{"formula": "β-brass (ZnCu)", "sg": "Pm-3m, No. 221", "xc": "r2SCAN", "superconducting temperature at other mu star (0.10) [K]": 0.00, "superconducting temperature at other mu star (0.16) [K]": 0.00}